Computed values

Crystal & System & Theory & Remark & E$_{B}$(In 3d) − ⟨E$_{B}$(In 3d, defect-free film)⟩ [eV] \\
\hline
amorphous InGaZnO$_{4}$ quenched at 270 K/ps & In atom (with a share of the trapped electrons; neighbours O at 2.15, 2.20, 2.20, 2.21 and 2.56 Å; nearest metal In at 2.80 Å; 4.25 Å from the defect) at interstitial H (charge -1; as a hydroxyl; nearest metals Ga at 2.3 Å, Ga at 2.8 Å, In at 3.3 Å, In at 3.3 Å and In at 3.6 Å) & r²SCAN ΔSCF & not checked against measurements; a learned potential made the glass; metals trap two of the electrons, and in HSE06 such forms are almost never as stable as charge +1; without the cell's charged background, about 0.2 eV higher per unit of positive charge & -0.33 \\